DFT results

compound  space group  system  theory  remark  result
Rh_Ru substitutional defect in amorphous Ru37Ta37N26  -  mean over sites  r²SCAN  not checked against measurements; a learned potential made the glass; only 2 sites gave a value; sites were chosen for an easy hop of the host's atom  hopping barrier to a neighbouring vacant Ru site 1.23 eV
entrance-channel complex of the gas-phase SiCl3(CH2CH2CH3) + Si(OH)(OSiH3)3 → SiCl2(OH)(CH2CH2CH3) + SiCl(OSiH3)3 reaction  -  singlet; second reactant: a molecular model of a lone silanol; surface modeled: silica  PBE0-D3(BJ)//ωB97X-D3(BJ)  not checked against measurements  enthalpy at 298 K with respect to the infinitely separated reactants -25.5 kJ mol⁻¹
amorphous InGaZnO4 (cooled at 3 K/ps)  -  O atom (neighbours Zn at 1.99 Å (which has 5 O), Zn at 2.03 Å (5 O), Zn at 2.06 Å (4 O), In at 2.19 Å (4 O); 3.07 Å from the defect) at an O vacancy holding one H (charge 0; as H on metal; the missing O was bonded to 1 In, 1 Ga and 1 Zn; nearest metals Ga at 2.0 Å, In at 2.0 Å, Zn at 2.1 Å, Zn at 2.8 Å and Ga at 3.0 Å)  HSE06 on r²SCAN geometries  not checked against measurements; a learned potential made the glass; it may ionize in a larger cell; this form is never the stable one in HSE06  contact hyperfine parameter for O-17 -74.7 MHz; smallest-magnitude principal value of the ¹⁷O hyperfine tensor -63.9 MHz; intermediate-magnitude ¹⁷O A-tensor principal component -65.2 MHz; ¹⁷O hyperfine principal value (largest in magnitude) -95.0 MHz
titanium-doped o-Hf0.5Zr0.5O2 (Pbcn), dopant content 6.25% of cation sites  -  clamped to the polar phase's (001) plane at -2% biaxial strain, in its own lowest orientation, one quasi-random Hf15Zr15Ti2O64 cell  HSE06 on r²SCAN+rVV10 geometries  not checked against measurements  calculated VBM–CBM gap (counting any defect levels) 5.29 eV
reaction Ti(N(CH3)2)2(NH3)Cl2* → Ti(N(CH3)2)2(HCl)(NH2)Cl* on N/Ti-terminated TiN(100)  -  -  r²SCAN+rVV10//rev-vdW-DF2  this method puts whole depositions too far uphill  reaction energy at infinite separation of the adsorbed species 1.51 eV
clean RuAl(110)  -  C atom (bonded to 3 H and Pt, and to Ru of the surface) of intact adsorbed Pt(MeCp)Me3, coverage 1.00 per nm²  r²SCAN ΔSCF on r²SCAN+rVV10 geometries  its lab check passed, but had no case like this; partly dissociated, with a bond stretched by over 18%; at best metastable, as a reacted form is lower  C 1s XPS peak position on a Fermi-referenced binding-energy scale calibrated with one measured line 283.81 eV
O-substituted wurtzite Ga0.75Sc0.25N (anion-site fraction 6.25%) with compensating cation vacancies (cation-site fraction 2.08%)  -  stress-free, one quasi-random Ga35Sc12N45O3 cell  r²SCAN  not checked against measurements  thickness-mode electromechanical coupling coefficient kt² 6.8 %
RhAl  Pm-3m  suspended (110)-oriented film, 1.89 nm in thickness,, 9 atomic layers  PBEsol + non-self-consistent spin-orbit coupling on rescaled r²SCAN geometries  -  N(EF) 0.281 states/(eV atom)
zinc-blende SiGe  F-43m  P substitutional on Ge neighboring a Si vacancy (P_{Ge}–V_{Si}), an ordered alloy, charge -2, spin 1/2, about Cs symmetry, nucleus: Si with 4 Ge at 2.40 Å, 6.24 Å from the atom with the most spin, mean of 2 alike  r²SCAN on HSE06 geometries  the isotropic part lacks core polarization  isotropic hyperfine constant a(²⁹Si) -7.88 MHz; axial component b of the ²⁹Si hyperfine tensor (A∥ = a + 2b) -1.00 MHz
Zn-substituted wurtzite Al0.75Sc0.25N, 12.5% on cation sites, with 4.17% of N sites vacant to compensate  -  stress-free, one quasi-random Al30Sc12Zn6N46 cell, uniform polarization reversal through the layered hexagonal structure  PBEsol  the same calculation in r2SCAN+rVV10 missed its lab check; real films switch at far lower fields  intrinsic coercive field from max. dE/dP along the path, forward switching 9.5 MV/cm; intrinsic Ec from the steepest slope of the path (backward) 9.2 MV/cm
one In atom filling a single Si vacancy in the top atomic layer of the Si-terminated (110) facet of Mo3Si  -  -  BEEF-vdW on rescaled rev-vdW-DF2 geometries  the same calculation in rev-vdW-DF2 missed its lab check on pure metals  E_form(In_Si) with respect to InH3(g) − 3/2 H2(g) and solid Si -1.26 eV; impurity segregation energy, E(this site) − E(same site type 3.2 Å deep) -1.46 eV
gas-phase reaction InH2 → InH + H  -  -  ωB97M(2)//PBE0-D3(BJ)  not checked against measurements  reaction enthalpy for bond cleavage at 298 K 143.4 kJ mol⁻¹
the gas-phase dissociation GaMe(OMe)2 → Ga(OMe)2 + CH3  -  -  PBE0-D3(BJ)//ωB97X-D3(BJ)  not checked against measurements  BDE(0 K) 3.13 eV
cubic Y2O3  Ia-3  interstitial O, charge +1, spin 1/2, about C1 symmetry, nucleus: O with 4 Y at 2.25 to 2.32 Å, 2.75 Å from the atom with the most spin  HSE06  -  ¹⁷O hyperfine coupling (Axx + Ayy + Azz)/3 -1.10 MHz; uniaxial hyperfine constant b of the oxygen-17 nucleus (A∥ = a + 2b) -3.64 MHz; oxygen-17 quadrupole coupling constant (QCC) -0.82 MHz; electric field gradient asymmetry parameter 0.55; ∫(ρ↑ − ρ↓) dV over the atom's Voronoi cell 0.019 electrons; p-projected spin magnetization within the atom's PAW sphere 0.017 electrons
a-Al2O3 with an OH site density of 7.2 sites/nm²  -  reaction [C2H3O2]* + Hf(NMe2)4 → NMe2* + [C2H3O2]Hf(NMe2)3* (Hf(NMe2)4 = tetrakis(dimethylamido)hafnium) at a full inhibitor layer of acetic acid (bound by AcOH + OH* → C2H3O2* + H2O; 5.4 per nm²), less one molecule per cell,, 1.11 nm² cell, gas at 10 Pa  transition-state theory on r²SCAN+rVV10  not checked against measurements; in the adsorbed product the ligand only bridges to the surface; one patch of a glass that a learned potential made; the product can fall back, so it assumes a further step that takes 1 s; the reference layer relaxed to a lower form; the slab has a lower form; with estimated vibrations  log10 of the net turnover frequency in s⁻¹ at 150 °C, neglecting competing reactions -15.3; log10 of the net turnover frequency in s⁻¹ at 250 °C, neglecting competing reactions -13.7; log10 of the net turnover frequency in s⁻¹ at 350 °C, neglecting competing reactions -14.0
Ru at the coincidence interface of Cu(111) with Ta-terminated trigonal Ta2N(0001)  -  one solute atom per 0.72 nm², matched at 13:9 surface cells, rotated by 13.9°, Ta2N strained by -1.2% and -1.2%  PBEsol  the same calculation in r2SCAN missed its lab check; an idealized interface, with no sites tried inside the Ta2N; the conductor would break within itself first  Rice-Wang change in work of separation per solute atom, solute on the Cu fracture surface (negative if embrittling) 0.80 eV